Computed values

Formula	Symmetry	Case	Theory	Work function [eV]
CdSn2As2	I4_1/amd	(103) surface plane	r²SCAN+rVV10	4.38